Simulation summary

Within r²SCAN, CuAgAl2Se4 (I-4, #82) is found to have a bulk modulus of 66 GPa.
Within optB86b-vdW, Y3SbTe2 (P-3m1, #164) is found to have a density of states within about 0.2 eV of the Fermi level of 0.498 states/eV per atom.
Within GGA-PBEsol, RbCdIrIBr3Cl2 (P1, #1) is found to have a static dielectric constant of 7.
Within PET-OMAD-S (machine-learned potential), Al7As2Sb5 (R3m) (-2% uniaxial strain along [11-20]) (remark: without LO-TO splitting) is found to have a highest zone-center phonon of 352 cm⁻¹.
WMo3N4 (P3m1) was studied in PET-OMat-S (machine-learned potential) (remark: without LO-TO splitting), where its highest zone-center phonon equals 689 cm⁻¹.
CdMg3O4 (R-3m, #166) was studied in GGA-PBEsol, where its lowest optical phonon at the zone centre (negative if imaginary) equals 107.4 cm⁻¹.
Cd4TeSe3 (P-43m, #215) was studied in PET-OMat-S (machine-learned potential), where its mean lattice thermal conductivity at 300 K equals 5.372 W/(m K) and its mean lattice thermal conductivity at 300 K with a single isotope of each element equals 5.448 W/(m K).
CsCl-type PdIn (-1.6% [110] uniaxial strain) was studied in SevenNet-l3i5 (machine-learned potential), where its lowest optical phonon at the zone centre (negative if imaginary) equals 121.0 cm⁻¹.
RhPt2Sn (P4/mmm, #123) (-1.2% [110] uniaxial strain) was studied in PET-OMat-S (machine-learned potential), where its volume equals 16 Å³ per atom.
Within GGA-PBEsol, WNi2Cu (P4/mmm, #123) is found to have a formation energy of 0.0 eV per atom.
Within TASK, ScInSe2 (P63/mmc, #194) (remark: doubtful) is found to have an electron effective mass of 0.41 electron masses.
Within PET-MAD-S 1.6 (machine-learned potential), AgCu2VSe4 (P-42m, #111) is found to have an elastic constant C44 of 5.94 GPa, a Poisson's ratio (Hill average) of 0.314, a longitudinal speed of sound in a polycrystal of 3.013 km/s, a transverse speed of sound in a polycrystal of 1.569 km/s and an elastic Debye temperature of 180.5 K.